Computed values

Q: What does HSE06 hybrid DFT give for Li10SiP2S12 in P4_2mc?
A: The calculated minimum direct band gap is 3.62 eV, the theoretical density is 1.89 g/cm³ and the energy above the convex hull of competing phases is 46 meV/atom.

Q: What does HSE06+D3 give for AlSiTe in R-3m?
A: The calculated minimum direct band gap is 2.01 eV, the calculated band gap with SOC is 1.23 eV, the theoretical density is 3.92 g/cm³ and the energy above the convex hull of competing phases is 8 meV/atom.

Q: What does HSE06 hybrid DFT give for TiNbSbO6 in P-1?
A: The calculated minimum direct band gap is 3.45 eV, the calculated band gap with SOC is 3.44 eV, the theoretical density is 5.39 g/cm³ and the energy above the convex hull of competing phases is 16 meV/atom.

Q: What does HSE06 hybrid DFT give for CuHg2GaSe4 in I-42m?
A: The calculated minimum direct band gap is 0.51 eV, the calculated band gap with SOC is 0.41 eV, the theoretical density is 6.89 g/cm³ and the energy above the convex hull of competing phases is 16 meV/atom.

Task: estimate the HSE06 hybrid DFT result for struvite-type TlMgAsO4·6H2O.
Answer: calculated minimum direct band gap 6.06 eV

Q: What does HSE06 hybrid DFT give for Sr2ThO4 in Pbam?
A: The calculated minimum direct band gap is 4.99 eV.

Q: What does HSE06 hybrid DFT give for Ga2SnTe in I-42d?
A: The calculated minimum direct band gap is 0.69 eV.

Q: What does r2SCANh give for Tl3NbTe4 in I-43m?
A: The calculated minimum direct band gap is 2.18 eV, the theoretical density is 6.87 g/cm³ and the energy above the convex hull of competing phases is -2 meV/atom.